Computed values

HSE gives a neutral In-on-Sc antisite (InSc) in ordered Sc0.5In0.5N [P-4m2] (32-atom cell) a calculated largest spacing between adjacent energy levels near the Fermi level of 2.303 eV and a calculated occupied-unoccupied gap of 2.303 eV.

HSE12 gives S substituting for Cl in a sheet of MnSn2O2Cl2 (1 in 10) (remark: not the ground state; doubtful: the step to a band edge, which was taken from another method's bands, may not hold here) a calculated largest spacing between adjacent energy levels near the Fermi level of 2.344 eV.

r2SCAN+D3(BJ) predicts that Ga7AlP8 [Pm] has a calculated largest spacing between adjacent energy levels near the Fermi level of 1.748 eV and a calculated occupied-unoccupied gap of 1.748 eV.

DD-RSH-CAM gives Al8NP7 [P-4m2] a calculated largest spacing between adjacent energy levels near the Fermi level of 1.742 eV and a calculated occupied-unoccupied gap of 1.742 eV.

HSE predicts that a sheet of Hf2Pt2S3Se5 has a calculated largest spacing between adjacent energy levels near the Fermi level of 1.346 eV and a calculated occupied-unoccupied gap of 1.346 eV.

r²SCAN gives InGa5AlSb7 [Cm] a calculated largest spacing between adjacent energy levels near the Fermi level of 0.285 eV and a calculated occupied-unoccupied gap of 0.285 eV.

GGA-PBEsol gives a substitutional Te impurity at the S site (TeS) (site 3 of 3) in CaPS3 [P21/c] (1 in 24) a calculated largest spacing between adjacent energy levels near the Fermi level of 2.418 eV and a calculated occupied-unoccupied gap of 2.418 eV.

HSE predicts that a neutral Te-site vacancy (VTe) in Rb2KTeH [P4/mmm] (40-atom cell) has a calculated largest spacing between adjacent energy levels near the Fermi level of 2.197 eV and a calculated occupied-unoccupied gap of 0.874 eV.

Experiment gives Ga0.75Al0.25As (alloy, F-43m) a band gap of 1.81 eV (film, 300 K, direct, reflectivity). HSE predicts that a neutral As-site vacancy (VAs) (site 7 of 8) in ordered Ga0.75Al0.25As [R3m] (48-atom cell) (remark: doubtful: the k-points may have missed a band edge, or a crossing of bands) has a calculated largest spacing between adjacent energy levels near the Fermi level of 0.414 eV.

Experimentally, ZnO (P63mc) has a band gap of 3.3 eV (298 K). HSE predicts that wurtzite zinc oxide has a calculated largest spacing between adjacent energy levels near the Fermi level of 2.513 eV and a calculated occupied-unoccupied gap of 2.513 eV.

HSE predicts that a neutral In vacancy (site 2 of 2) in Sc5In3N8 [P2/m] (32-atom cell) has a calculated largest spacing between adjacent energy levels near the Fermi level of 1.815 eV and a calculated occupied-unoccupied gap of 0.000 eV.

DD-RSH-CAM predicts that a neutral Mo-on-Hf antisite (MoHf) in HfMoO4 [I41/amd] (24-atom cell) has a calculated largest spacing between adjacent energy levels near the Fermi level of 3.749 eV, a calculated occupied-unoccupied gap of 3.749 eV, a net spin magnetization integrated over the cell of 10 Bohr magnetons and a largest local magnetic moment (spin contribution) of 1.501 Bohr magnetons.

B3LYP predicts that a substitutional Na impurity at the Rb site (NaRb) (site 1 of 3) in ordered Rb1.5K0.5AuSb [Pm] (1 in 12) has a calculated largest spacing between adjacent energy levels near the Fermi level of 2.012 eV and a calculated occupied-unoccupied gap of 2.012 eV.

HSE gives a substitutional Ti impurity at the vanadium site (Ti_V) in Cs2AgVS4 [Fddd] (1 in 4) (remark: doubtful: a hybrid seldom loses a moment, so this one has probably kept a false state from its start) a calculated largest spacing between adjacent energy levels near the Fermi level of 2.285 eV, a calculated occupied-unoccupied gap of 0.000 eV, a net spin magnetization integrated over the cell of 0.000 Bohr magnetons and a largest local magnetic moment (spin contribution) of 0.043 Bohr magnetons.

DD-PBE0 predicts that WAlO4 [C2/m] has a calculated largest spacing between adjacent energy levels near the Fermi level of 2.599 eV and a calculated occupied-unoccupied gap of 2.599 eV.

HSE predicts that a substitutional Ta impurity at the Sn site (TaSn) in a sheet of SnTeS4 (1 in 12) (remark: doubtful) has a calculated largest spacing between adjacent energy levels near the Fermi level of 0.706 eV.

r²SCAN gives a neutral Zn self-interstitial (Zn_i) in CaZnPH [R-3m] (32-atom cell) a calculated largest spacing between adjacent energy levels near the Fermi level of 0.439 eV and a calculated occupied-unoccupied gap of 0.439 eV.

BLYP gives BaCaCdSb2 [Cmc21] a calculated largest spacing between adjacent energy levels near the Fermi level of 0.452 eV and a calculated occupied-unoccupied gap of 0.452 eV.

optB86b-vdW gives a substitutional Y impurity at the Ta site (YTa) in orthorhombic lanthanum tantalate (1 in 4) a calculated largest spacing between adjacent energy levels near the Fermi level of 3.411 eV and a calculated occupied-unoccupied gap of 3.411 eV.

HSE predicts that a neutral Ta-on-Ru antisite (TaRu) in MgTaRuIr [F-43m] (32-atom cell) has a calculated largest spacing between adjacent energy levels near the Fermi level of 0.294 eV and a calculated occupied-unoccupied gap of 0.294 eV.

AM05 predicts that Cd2Zn5S7 [R3m] has a calculated largest spacing between adjacent energy levels near the Fermi level of 1.468 eV and a calculated occupied-unoccupied gap of 1.468 eV.

rev-vdW-DF2 gives a neutral Se-on-Pb antisite (next to 2 S and 4 Te) in Pb5SSe2Te2 [Immm] (30-atom cell) a calculated largest spacing between adjacent energy levels near the Fermi level of 0.267 eV and a calculated occupied-unoccupied gap of 0.267 eV.

mBEEF predicts that a substitutional Cs impurity at the Ba site (CsBa) (6-fold site) in Ba3SeO6 [R-3] (1 in 9) has a calculated largest spacing between adjacent energy levels near the Fermi level of 3.135 eV and a calculated occupied-unoccupied gap of 0.000 eV.

HSE12s predicts that a substitutional Ti impurity at the Y site (TiY) (site 2 of 2) in CaY2ZrO6 [R3] (1 in 8) (remark: doubtful) has a calculated largest spacing between adjacent energy levels near the Fermi level of 3.588 eV.

Experiment gives undoped BaMoO4 (scheelite, I41/a) an optical gap of 4.47 eV (powder, ball-milled 30 min at 850 rpm, crystallite size 27 nm, UV-Vis absorption). GGA-PBEsol gives a substitutional Sb impurity at the Mo site (SbMo) in scheelite-type barium molybdate [I41/a] (1 in 8) a calculated largest spacing between adjacent energy levels near the Fermi level of 3.863 eV and a calculated occupied-unoccupied gap of 0.000 eV.

Measurements on undoped Ru2Ge3 (tetragonal (high-temperature), P-4c2) find a band gap of 0.34 eV (high-temperature phase, from resistivity, resistivity vs temperature). r2SCAN+rVV10 gives a substitutional S impurity at the Ge site (SGe) (5-fold site) in high-temperature Ru2Ge3 (1 in 24) (remark: doubtful: this method may have relaxed the cell to another structure than the given one) a calculated largest spacing between adjacent energy levels near the Fermi level of 0.467 eV and a calculated occupied-unoccupied gap of 0.092 eV.

r²SCAN gives Mg3ZnO4 [P-43m] a calculated largest spacing between adjacent energy levels near the Fermi level of 3.371 eV and a calculated occupied-unoccupied gap of 3.371 eV.

r2SCAN0 gives a substitutional In impurity at the Ga site (InGa) (site 1 of 4) in Ga6PAs5 [Pmm2] (1 in 24) a calculated largest spacing between adjacent energy levels near the Fermi level of 2.267 eV and a calculated occupied-unoccupied gap of 2.267 eV.

HSE gives C substituting for N (site 2 of 5) in GaAl5N5P [Cm] (1 in 15) (remark: doubtful) a calculated largest spacing between adjacent energy levels near the Fermi level of 1.121 eV, a net spin magnetization integrated over the cell of 0.000 Bohr magnetons and a largest local magnetic moment (spin contribution) of 0.000 Bohr magnetons.

HSE gives a substitutional Au impurity at the Zn site (AuZn) in ZnN6 [C2] (25% Au) a calculated largest spacing between adjacent energy levels near the Fermi level of 2.342 eV, a calculated occupied-unoccupied gap of 1.304 eV, a net spin magnetization integrated over the cell of 1 Bohr magnetons and a largest local magnetic moment (spin contribution) of 0.431 Bohr magnetons.

HSE gives ordered Mg0.2Hg0.4Zn0.4Te [Cm] a calculated largest spacing between adjacent energy levels near the Fermi level of 1.062 eV and a calculated occupied-unoccupied gap of 1.062 eV.

HSE predicts that ordered Zr0.5Ti0.5PtSi [P-4m2] has a calculated largest spacing between adjacent energy levels near the Fermi level of 1.748 eV and a calculated occupied-unoccupied gap of 1.748 eV.